Computed values

compound & system & functional & remark & result \\
\hline
SiH2OC(CH3)(CHC(CH3)(O))(a) → acac(a) + SiH2(a) on CoSi2 (110) with Co/Si termination & acac: acetylacetonate & optB88-vdW//rev-vdW-DF2 & the same calculation in rev-vdW-DF2 missed its lab check & activation energy from the adsorbed reactant 0.81 eV \\
amorphous InGaZnO4 with 6.9 OH per nm² & band of the O-H stretch of OH bonded to Ga and In (one mode per cell) at the reacting site after the step O-H* + O-SiH2(NEt2)* → (O)2SiH2* + HNEt2 (earlier: SiH2(NEt2)2 binds at O-H and loses NEt2 as HNEt2), 1.2 nm² cell & r²SCAN+rVV10 & not checked against measurements; one small patch, and a learned potential made the glass; the product may have lower forms & per-cell infrared absorption intensity for light polarized normal to the surface 5.3 km/mol \\
gas-phase reaction CH3CH2N(CH3)CH3 → HN(CH3)2 + C2H4 & - & optB88-vdW//PBE0-D3(BJ) & the same calculation in ωB97M-V missed its lab check on main-group barriers & one-step enthalpy of activation, 298 K 252.1 kJ/mol \\
unsupported 8-cation-layer Hf0.5Zr0.5O2 (112) slab cleaved from the tetragonal P42/nmc phase & 3.6 x 3.6 x 5.2 Å reference cell for hkl, interleaved Hf and Zr planes, top and bottom surfaces each with 3 HCl adsorbed per 37 Å² cell & r²SCAN+rVV10 & not checked against measurements; it may have no barrier to the lower form; only metastable & in-plane polar displacement of cations relative to anions at the film centre (magnitude) 0.080 Å; absolute value of the out-of-plane polar displacement u_OOP (cations relative to anions, slab centre) 0.012 Å \\
monoclinic gallium oxide & Re_Ga defect, charge +4, on the Ga site with 4 O at 1.84 to 1.87 Å, atom: O with 1 Re at 1.74 Å, 1.7 Å from the defect & r²SCAN ΔSCF & such values missed their lab check & initial-state O 1s binding-energy shift with respect to the corresponding site in the pristine crystal 3.58 eV \\
AlP (F-43m) at a substitutional Se doping level of 7.6×10²⁰ cm⁻³ (P-site dopant fraction x = 3.12%) & periodic dopants in charge state q = 0, undoped lattice parameters from r2SCAN, w/o SOC & LAK on r²SCAN geometries & not checked against measurements & cell volume times rms matrix element of the dopant potential between conduction states separated by 1.15 Å⁻¹ and lying 0.00 eV from the band edge 69 eV Å³ \\
zircon-type ZrSiO4 & nearest-neighbor V_Zr–F_O pair, 0 charge state, S = 1/2, symmetry close to C1 & r²SCAN on HSE06 geometries & this charge is never the stable one & combined contribution of all fluorine atoms to the net spin magnetisation 0.00 electrons; combined contribution of all oxygen atoms to the net spin magnetisation 1.02 electrons; combined contribution of all silicon atoms to the net spin magnetisation -0.01 electrons; combined contribution of all zirconium atoms to the net spin magnetisation -0.01 electrons \\
fluorinated m-HfO2(-111) slab with F coverage of 18.3 nm⁻² & one impact of a neutral 75 eV Ar atom, normal incidence (polar angle 0°), impact parameter 0.1 Å to the highest atom (F), 0.08 Å to F 1.8 Å above the top and 0.69 Å to Hf at the top, slab temperature 0 K & r²SCAN molecular dynamics & not checked against measurements; one trajectory, not a mean & number of the slab's bonds left broken between the atoms that remain, after relaxing 20; number of bonds created between the surviving slab atoms after relaxation 11 \\